Calculated properties

TiNb3Co7Cu (Cm), neutral missing niobium atom (next to 9 Co, 3 Cu, 3 Nb and 1 Ti), 36 atoms per supercell, pure elements as reference by r²SCAN+rVV10 → formation energy 2.3 eV
Ni2MnGa (I4/mmm), (100) surface, 7.5 Å thick layer by WC → net magnetization 1.1 Bohr magnetons per atom
NbW4S5Se5 (Cm), free-standing 2D crystal, thickness of 2 layers by rVV10 → cleavage energy Ecl 0.5 J/m²
In2GaAlTe4 (C2), (100) surface, 17.6 Å thick layer by DFT (PBEsol) (remark: doubtful: the cells may differ in a second way, such as a distortion that only some of them made, so their differences needn't come from the stated change) → specific surface energy 0.3 J/m²
Hf3GeCN (P-3m1), silicon on the germanium site, site fraction 1/6 by r2SCAN meta-GGA → substitutional energy 0.1 eV
stishovite (silicon dioxide) (P42/mnm), arsenic on the silicon site, site fraction 1/8 by HSE06 hybrid DFT (remark: doubtful: it includes the strain energy of another functional's geometry) → substitutional energy 7.6 eV
cobalt trichloride (C2/m), free-standing 2D crystal, 1-layer by rVV10 → electron affinity 5.6 eV
Ga8PAs7 (Fmm2), neutral gallium antisite on the arsenic site (site 2 of 3), 32 atoms per supercell, pure elements as reference by r2SCAN meta-GGA (remark: doubtful: the k-mesh, or the interpolation on it, may be too coarse) → formation energy 2.1 eV
TaWCr4 (F-43m), neutral missing chromium atom, 24 atoms per supercell, pure elements as reference by PET-OMat-S (machine-learned potential) → formation energy 2.2 eV
ScHfCoZn (P4mm) by r2SCAN meta-GGA → mean density of states in a window of roughly ±0.4 eV centred on EF 0.547 states/eV per atom, spin polarization ratio near the Fermi energy 16.77 %
Mg6AuZn (I4/mmm), (100) surface, 9.1 Å thick layer by HSE06 hybrid DFT → calculated VBM–CBM gap 0.0 eV
Ti2NbAl3 (Cmmm), (100) surface, 9.9 Å thick layer by r2SCAN meta-GGA → calculated VBM–CBM gap 0.0 eV
Pt2AuGa2 (P4/mbm), (100) surface, 14.8 Å film by HSE06 hybrid DFT → mean density of states in a window of roughly ±0.2 eV centred on EF 0.214 states/eV per atom
Ag3Cu, (110)-cut slab, parent-cubic {100} orientation, thickness of about 8 Å, with replacement of the outermost silver by gold by r2SCAN meta-GGA (remark: doubtful) → mean density of states in a window of roughly ±0.2 eV centred on EF 0.332 states/eV per atom
RhAg2Zn5 (I4/mmm), (100) surface, 5.9 Å film by HSE06 hybrid DFT → calculated VBM–CBM gap 0.0 eV
Mg15Y (P-6m2) by rev-vdW-DF2 → mean density of states in a window of roughly ±0.4 eV centred on EF 0.448 states/eV per atom